Relaxed structures from a DFT study of Sn on Ga's site at the As core of the 30° Shockley partial in GaAs (F-43m)

They can include metastable forms and reference structures, such as a clean host or a free molecule. Learned potentials proposed many of the starting structures, and made any amorphous part.

The defect in the dipole's cell (As288Ga287Sn, charge +1), relaxed in r2SCAN:
576
Lattice="21.4436 -19.6645 0.9696 20.3312 19.6645 -0.8532 0 0 16.0337" pbc="T T T"
As 12.498 9.411 -0.361
Ga 28.724 10.213 -0.289
As 17.201 6.134 -0.185
As 24.154 6.119 -0.154
Ga 19.522 6.94 -0.152
Ga 26.46 6.93 -0.207
As 19.491 9.393 -0.165
As 26.428 9.382 -0.212
Ga 14.835 10.218 -0.234
Ga 21.807 10.201 -0.159
As 14.857 12.677 -0.206
Ga 24.111 13.462 -0.154
Ga 17.271 3.685 -0.12
Ga 24.222 3.667 -0.099
As 21.802 12.656 -0.124
Ga 17.189 13.488 -0.133
As 24.124 15.92 -0.079
Ga 15.232 0.418 0.046
Ga 22.03 0.399 0.044
As 17.251 15.943 -0.046
Ga 19.579 16.777 -0.02
As 12.984 -0.455 0.127
Ga 26.863 -2.858 0.235
Ga 12.999 -2.92 0.283
As 31.645 -3.585 0.394
Ga 10.736 -6.327 0.461
Ga 31.625 -6.064 0.494
As 10.769 -3.915 0.457
As 8.394 -7.014 0.592
Ga 6.093 -2.958 0.699
As 6.082 -0.464 0.753
Ga 34 -2.807 0.86
Ga 3.859 0.462 0.962
As 41.222 -0.423 1.099
Ga 38.931 0.413 1.16
As 4.208 2.895 1.204
Ga 6.554 3.725 1.224
As 34.163 -0.366 1.279
As 6.634 6.171 1.362
Ga 34.489 3.745 1.505
As 34.527 6.187 1.535
Ga 8.987 6.942 1.552
Ga 11.333 10.26 1.616
As 9.689 -0.694 1.705
As 11.436 2.824 1.682
As 32.191 2.992 1.674
As 13.696 6.137 1.721
Ga 29.911 6.989 1.67
As 29.894 9.43 1.692
Ga 13.763 3.684 1.798
Ga 27.682 3.674 1.849
As 27.624 6.131 1.789
Ga 16.027 6.95 1.805
As 16.005 9.404 1.784
As 22.963 9.386 1.841
Ga 18.331 10.213 1.837
Ga 25.273 10.192 1.802
As 25.261 12.647 1.833
As 18.439 2.857 1.909
As 25.385 2.853 1.909
Ga 20.752 3.67 1.919
As 20.684 6.122 1.86
Ga 22.997 6.932 1.851
As 18.341 12.669 1.874
Ga 20.659 13.484 1.892
As 23.222 -0.42 2.046
As 30.044 -0.41 1.953
Ga 25.523 0.401 2.007
As 20.707 15.942 1.977
Ga 23.02 16.767 1.957
As 16.283 -0.415 2.11
Ga 11.826 0.427 2.073
Ga 18.583 0.409 2.067
As 18.728 -16.788 2.209
Ga 21.036 -15.953 2.175
As 21.045 -3.685 2.188
Ga 16.416 -2.868 2.213
Ga 23.358 -2.87 2.19
As 21.104 -13.499 2.251
Ga 16.497 -12.67 2.311
Ga 23.42 -12.676 2.259
As 16.503 -10.22 2.333
As 23.448 -10.223 2.287
Ga 18.81 -9.404 2.289
Ga 25.772 -9.408 2.331
As 18.79 -6.952 2.271
As 25.768 -6.954 2.305
Ga 14.16 -6.163 2.349
Ga 21.102 -6.137 2.255
As 14.122 -3.706 2.302
As 28.054 -3.678 2.283
Ga 30.374 -2.821 2.32
Ga 28.094 -6.132 2.377
Ga 9.569 -3.079 2.404
Ga 32.171 0.652 2.376
As 30.451 -10.25 2.483
Ga 11.879 -9.449 2.464
As 11.865 -7.004 2.492
As 32.795 -6.931 2.534
Ga 7.234 -6.221 2.612
As 7.248 -3.763 2.664
Ga 35.138 -6.148 2.756
As 35.191 -3.691 2.842
Sn 7.51 0.421 2.761
Ga 37.546 -2.889 2.937
As 2.827 -0.427 2.978
Ga 0.538 0.424 3.036
As 37.79 -0.436 3.147
Ga 35.507 0.366 3.244
As 7.807 2.984 3.267
As 35.617 2.855 3.459
Ga 10.236 3.626 3.631
As 10.174 6.099 3.597
Ga 33.38 6.985 3.559
As 12.501 9.416 3.649
Ga 31.085 3.843 3.689
As 31.052 6.258 3.678
Ga 12.51 6.947 3.701
Ga 28.738 10.214 3.716
As 14.935 2.857 3.846
As 28.843 2.858 3.84
As 17.195 6.127 3.826
Ga 26.468 6.942 3.798
As 19.492 9.392 3.843
As 26.434 9.395 3.796
Ga 14.835 10.226 3.777
Ga 21.809 10.204 3.85
As 14.85 12.686 3.806
As 21.921 2.853 3.932
Ga 17.264 3.674 3.894
Ga 24.224 3.668 3.907
As 24.162 6.122 3.853
Ga 19.518 6.938 3.857
As 21.813 12.661 3.884
Ga 17.181 13.49 3.881
Ga 24.125 13.471 3.857
As 24.166 15.934 3.932
Ga 22.066 0.402 4.04
Ga 28.915 0.378 3.979
As 17.234 15.945 3.974
Ga 19.559 16.776 3.996
As 19.771 -0.417 4.061
As 26.629 -0.423 4.056
Ga 15.072 0.413 4.086
As 22.18 -16.78 4.174
Ga 17.576 -15.963 4.231
Ga 24.5 -15.937 4.186
As 17.581 -3.69 4.214
As 24.532 -3.691 4.218
Ga 19.883 -2.869 4.183
As 12.742 -0.435 4.199
As 17.639 -13.504 4.298
As 24.579 -13.487 4.268
Ga 19.946 -12.681 4.264
Ga 26.908 -12.673 4.332
As 19.965 -10.225 4.291
Ga 15.35 -9.414 4.349
Ga 22.28 -9.407 4.288
As 15.33 -6.965 4.338
As 22.266 -6.954 4.269
Ga 17.634 -6.142 4.277
Ga 24.586 -6.142 4.294
Ga 12.951 -2.888 4.294
Ga 26.851 -2.866 4.252
As 13.052 -10.244 4.436
As 26.95 -10.216 4.35
As 29.3 -6.93 4.408
As 31.661 -3.583 4.399
Ga 29.286 -9.401 4.46
Ga 10.677 -6.157 4.486
Ga 31.631 -6.064 4.5
As 10.648 -3.672 4.505
As 8.387 -6.999 4.603
Ga 6.157 -2.963 4.729
Ga 34.041 -2.845 4.854
As 6.348 -0.482 4.938
Ga 32.257 0.648 4.859
Ga 4.032 0.439 4.955
As 41.151 -0.424 5.131
Ga 38.862 0.416 5.203
As 4.237 2.887 5.206
As 34.381 -0.432 5.274
Ga 6.571 3.711 5.308
As 6.644 6.163 5.372
Ga 34.511 3.75 5.484
As 34.536 6.191 5.543
As 32.229 2.972 5.637
Ga 8.992 6.944 5.566
Ga 11.333 10.263 5.626
As 11.401 2.793 5.729
As 13.685 6.12 5.736
Ga 29.905 7 5.708
As 29.892 9.438 5.712
Ga 13.743 3.659 5.819
Ga 27.673 3.679 5.827
As 27.619 6.135 5.797
Ga 16.019 6.94 5.814
As 16.002 9.397 5.79
As 22.962 9.384 5.849
Ga 18.329 10.208 5.845
Ga 25.271 10.189 5.813
As 25.257 12.641 5.849
As 30.245 -0.352 5.947
As 18.444 2.858 5.915
As 25.378 2.853 5.918
Ga 20.756 3.67 5.926
As 20.686 6.122 5.867
Ga 22.998 6.931 5.857
As 18.344 12.664 5.879
Ga 20.662 13.483 5.897
Ga 18.602 0.409 6.039
Ga 25.486 0.4 6.046
As 20.713 15.941 5.975
Ga 23.025 16.775 5.958
As 16.309 -0.421 6.059
As 23.195 -0.423 6.073
As 18.714 -16.786 6.221
Ga 21.026 -15.951 6.19
As 21.042 -3.686 6.202
Ga 16.416 -2.873 6.207
Ga 23.353 -2.872 6.202
As 21.099 -13.497 6.261
Ga 16.503 -12.667 6.317
Ga 23.415 -12.669 6.274
As 16.504 -10.217 6.346
As 23.449 -10.216 6.297
Ga 18.812 -9.404 6.301
Ga 25.775 -9.401 6.343
As 18.789 -6.952 6.285
As 25.776 -6.944 6.313
Ga 14.165 -6.164 6.343
Ga 21.1 -6.138 6.267
As 14.123 -3.71 6.282
As 28.077 -3.658 6.287
Ga 30.403 -2.784 6.318
Ga 11.635 0.387 6.272
Ga 11.879 -9.452 6.439
As 11.87 -7.009 6.436
Ga 28.105 -6.118 6.384
As 30.453 -10.25 6.491
As 32.792 -6.929 6.546
Ga 7.23 -6.232 6.636
Ga 9.524 -3.012 6.624
As 7.231 -3.788 6.724
Ga 35.133 -6.145 6.777
As 35.176 -3.687 6.879
As 2.857 -0.42 6.932
Ga 37.526 -2.877 6.958
Ga 0.566 0.426 6.999
Ga 7.37 0.457 7.008
As 37.706 -0.418 7.203
As 9.525 -0.616 7.257
Ga 35.41 0.443 7.334
As 7.764 2.872 7.301
As 35.6 2.9 7.48
Ga 10.162 3.621 7.642
As 10.16 6.094 7.61
Ga 33.373 6.989 7.565
Ga 31.087 3.724 7.674
As 31.072 6.177 7.675
Ga 12.497 6.942 7.71
As 12.498 9.413 7.657
Ga 28.725 10.214 7.729
As 28.815 2.882 7.838
As 17.201 6.135 7.833
Ga 26.46 6.931 7.81
As 26.428 9.383 7.806
Ga 14.835 10.218 7.784
As 14.857 12.678 7.811
Ga 29.002 0.438 7.911
As 14.957 2.855 7.855
As 21.917 2.85 7.944
Ga 17.272 3.685 7.899
Ga 24.223 3.667 7.918
As 24.154 6.119 7.864
Ga 19.523 6.942 7.865
As 19.492 9.394 7.853
Ga 21.808 10.204 7.858
As 21.806 12.66 7.894
Ga 17.189 13.488 7.885
Ga 24.114 13.471 7.866
As 24.136 15.928 7.943
As 26.702 -0.411 8.031
As 17.25 15.943 7.971
Ga 19.578 16.777 7.999
As 19.728 -0.416 8.079
Ga 15.223 0.416 8.067
Ga 22.031 0.399 8.06
As 22.187 -16.78 8.175
Ga 17.576 -15.958 8.247
Ga 24.509 -15.944 8.193
As 17.564 -3.686 8.225
As 24.543 -3.683 8.224
Ga 19.87 -2.867 8.192
As 12.977 -0.456 8.155
As 17.638 -13.501 8.309
As 24.584 -13.492 8.27
Ga 19.946 -12.679 8.275
Ga 26.915 -12.679 8.343
As 19.968 -10.224 8.3
Ga 22.283 -9.405 8.299
As 15.315 -6.96 8.349
As 22.272 -6.951 8.277
Ga 17.621 -6.14 8.287
Ga 24.592 -6.137 8.301
Ga 12.992 -2.919 8.301
Ga 26.863 -2.858 8.252
As 13.031 -10.225 8.444
As 26.951 -10.22 8.359
Ga 15.339 -9.413 8.358
As 29.296 -6.932 8.418
As 31.644 -3.584 8.411
Ga 29.285 -9.403 8.469
Ga 10.732 -6.311 8.483
Ga 31.625 -6.064 8.512
As 10.762 -3.899 8.489
As 8.396 -7.016 8.613
Ga 6.097 -2.908 8.74
Ga 34 -2.807 8.877
As 6.133 -0.431 8.897
Ga 3.898 0.452 8.993
As 41.219 -0.424 9.122
Ga 38.929 0.414 9.179
As 4.218 2.892 9.224
As 34.163 -0.366 9.295
Ga 6.576 3.7 9.296
As 6.637 6.154 9.389
Ga 34.489 3.745 9.521
As 34.527 6.186 9.551
Ga 8.983 6.94 9.577
Ga 11.331 10.259 9.635
As 11.434 2.814 9.703
As 32.191 2.993 9.691
As 13.695 6.135 9.739
Ga 29.911 6.988 9.687
As 29.895 9.428 9.708
As 9.59 -0.623 9.783
Ga 13.752 3.681 9.815
As 27.624 6.13 9.805
Ga 16.025 6.949 9.822
As 16.005 9.404 9.801
Ga 25.273 10.195 9.819
As 18.439 2.857 9.926
As 25.385 2.853 9.925
Ga 20.752 3.671 9.936
Ga 27.682 3.674 9.865
As 20.684 6.123 9.878
Ga 22.997 6.933 9.868
As 22.964 9.387 9.858
Ga 18.33 10.213 9.854
As 25.264 12.649 9.85
As 18.341 12.669 9.891
Ga 20.66 13.486 9.909
As 30.044 -0.409 9.97
Ga 25.523 0.401 10.024
As 20.709 15.942 9.994
Ga 23.021 16.774 9.975
As 16.284 -0.415 10.126
As 23.222 -0.42 10.062
Ga 11.773 0.4 10.087
Ga 18.583 0.409 10.083
As 18.727 -16.788 10.226
Ga 21.035 -15.953 10.195
As 21.045 -3.685 10.204
Ga 16.414 -2.868 10.23
Ga 23.358 -2.87 10.207
As 21.104 -13.499 10.268
Ga 16.497 -12.669 10.328
Ga 23.421 -12.678 10.28
As 16.503 -10.219 10.35
As 23.448 -10.223 10.306
Ga 18.81 -9.404 10.306
As 18.79 -6.952 10.288
As 25.768 -6.953 10.322
Ga 21.102 -6.137 10.272
As 14.121 -3.706 10.319
As 28.053 -3.678 10.3
Ga 30.374 -2.821 10.337
Ga 25.771 -9.407 10.351
Ga 14.16 -6.161 10.365
Ga 28.094 -6.132 10.394
Ga 9.559 -3.015 10.419
Ga 32.17 0.653 10.393
As 30.451 -10.252 10.501
Ga 11.879 -9.448 10.48
As 11.866 -7.004 10.506
As 32.795 -6.932 10.552
Ga 7.235 -6.21 10.629
As 7.255 -3.763 10.683
Ga 35.137 -6.148 10.774
Ga 7.505 0.418 10.765
As 35.191 -3.692 10.86
Ga 37.545 -2.89 10.954
As 2.829 -0.424 10.996
Ga 0.544 0.424 11.056
As 37.788 -0.437 11.164
Ga 35.505 0.366 11.261
As 7.8 2.831 11.278
As 35.616 2.855 11.477
Ga 10.174 3.597 11.625
As 10.167 6.078 11.611
Ga 33.38 6.984 11.575
Ga 31.085 3.843 11.706
As 31.052 6.258 11.695
Ga 12.498 6.937 11.716
As 12.498 9.409 11.666
Ga 28.739 10.212 11.732
As 17.195 6.127 11.842
Ga 26.468 6.942 11.815
As 26.434 9.394 11.812
Ga 14.831 10.223 11.793
As 14.848 12.684 11.822
As 14.933 2.856 11.861
As 21.922 2.853 11.949
As 28.843 2.858 11.857
Ga 17.262 3.674 11.91
Ga 24.224 3.668 11.924
As 24.162 6.122 11.869
Ga 19.518 6.938 11.874
As 19.493 9.393 11.86
Ga 21.81 10.207 11.866
As 21.817 12.665 11.9
Ga 17.18 13.488 11.898
Ga 24.13 13.481 11.871
As 24.18 15.944 11.945
Ga 28.915 0.378 11.995
As 17.233 15.944 11.991
Ga 19.558 16.775 12.011
As 19.772 -0.418 12.077
As 26.629 -0.423 12.073
Ga 15.069 0.413 12.098
Ga 22.067 0.402 12.057
As 22.181 -16.78 12.191
Ga 17.575 -15.962 12.248
Ga 24.506 -15.945 12.203
As 17.581 -3.69 12.23
As 24.532 -3.69 12.235
Ga 19.883 -2.868 12.199
As 12.745 -0.438 12.203
As 17.638 -13.504 12.315
As 24.582 -13.492 12.286
Ga 19.945 -12.68 12.281
Ga 26.912 -12.676 12.35
As 19.964 -10.225 12.307
Ga 22.279 -9.407 12.305
As 22.266 -6.954 12.286
Ga 17.634 -6.142 12.294
Ga 24.585 -6.141 12.31
Ga 12.948 -2.888 12.311
Ga 26.85 -2.866 12.269
As 26.95 -10.218 12.368
Ga 15.35 -9.414 12.366
As 15.33 -6.965 12.354
As 29.3 -6.93 12.425
As 31.661 -3.583 12.416
As 13.052 -10.245 12.451
Ga 29.285 -9.401 12.477
Ga 10.676 -6.155 12.497
Ga 31.631 -6.064 12.517
As 10.646 -3.673 12.504
As 8.388 -7.003 12.614
Ga 6.167 -2.909 12.73
As 6.414 -0.441 12.823
Ga 34.041 -2.845 12.871
Ga 32.256 0.648 12.877
Ga 4.086 0.423 12.953
As 41.148 -0.425 13.145
Ga 38.86 0.417 13.22
As 4.247 2.877 13.219
As 34.38 -0.432 13.292
Ga 6.591 3.686 13.27
As 6.647 6.145 13.381
Ga 34.51 3.751 13.501
As 34.535 6.191 13.56
Ga 8.988 6.938 13.572
Ga 11.331 10.26 13.641
As 11.392 2.791 13.729
As 32.229 2.972 13.654
Ga 29.905 6.999 13.725
As 29.892 9.437 13.729
Ga 13.734 3.657 13.831
Ga 27.673 3.679 13.844
As 13.682 6.118 13.75
As 27.619 6.135 13.814
Ga 16.017 6.939 13.83
As 16.001 9.396 13.806
Ga 25.271 10.188 13.828
As 18.444 2.857 13.931
As 25.378 2.853 13.935
Ga 20.756 3.67 13.942
As 20.686 6.122 13.884
Ga 22.998 6.931 13.873
As 22.962 9.383 13.865
Ga 18.329 10.207 13.861
As 25.257 12.64 13.862
As 18.343 12.664 13.895
Ga 20.662 13.483 13.911
As 30.244 -0.352 13.964
As 20.714 15.941 13.99
Ga 23.026 16.777 13.963
As 16.312 -0.421 14.07
As 23.195 -0.423 14.09
Ga 18.603 0.409 14.054
Ga 25.485 0.4 14.063
As 18.713 -16.786 14.238
Ga 21.025 -15.951 14.203
As 21.042 -3.686 14.219
Ga 16.418 -2.873 14.223
Ga 23.353 -2.872 14.219
As 21.098 -13.497 14.278
Ga 16.503 -12.667 14.334
Ga 23.415 -12.67 14.286
As 23.449 -10.216 14.313
Ga 18.811 -9.403 14.318
As 18.788 -6.951 14.302
As 25.776 -6.943 14.329
Ga 21.1 -6.138 14.284
As 14.124 -3.711 14.297
As 28.077 -3.658 14.304
Ga 30.403 -2.784 14.335
Ga 11.648 0.392 14.269
As 16.504 -10.217 14.363
Ga 25.773 -9.399 14.357
As 11.871 -7.013 14.445
Ga 14.165 -6.166 14.359
Ga 28.105 -6.118 14.4
As 30.453 -10.253 14.506
Ga 11.88 -9.455 14.454
As 32.792 -6.931 14.562
Ga 7.229 -6.235 14.642
Ga 9.529 -3.032 14.623
As 7.231 -3.792 14.715
Ga 35.132 -6.146 14.793
As 35.176 -3.688 14.895
As 2.861 -0.417 14.924
Ga 7.375 0.447 14.923
Ga 37.525 -2.877 14.975
Ga 0.568 0.425 15.007
As 9.532 -0.629 15.228
As 37.705 -0.418 15.22
As 7.765 2.86 15.299
Ga 35.409 0.443 15.351
As 35.6 2.901 15.497
Ga 10.158 3.618 15.642
As 10.159 6.092 15.62
Ga 33.373 6.989 15.583
Ga 31.087 3.724 15.691
As 31.072 6.177 15.693
Ga 12.497 6.941 15.724
Ga 29.002 0.438 15.928
As 14.956 2.855 15.866
As 28.815 2.882 15.855
As 26.702 -0.411 16.049
As 21.917 2.85 15.96
As 19.728 -0.416 16.096
As 22.187 -16.781 16.189
Ga 24.51 -15.945 16.19
As 17.564 -3.686 16.242
As 24.543 -3.683 16.241
Ga 19.87 -2.867 16.209
Ga 17.576 -15.957 16.264
As 17.637 -13.5 16.326
As 24.584 -13.493 16.283
Ga 19.946 -12.679 16.291
Ga 26.914 -12.678 16.34
As 19.968 -10.224 16.317
Ga 22.282 -9.404 16.314
As 22.272 -6.951 16.294
Ga 17.622 -6.14 16.304
Ga 24.592 -6.136 16.317
As 26.95 -10.22 16.371
Ga 15.338 -9.414 16.375
As 15.315 -6.961 16.366
As 29.296 -6.932 16.434
As 13.03 -10.224 16.461
Ga 29.285 -9.404 16.482
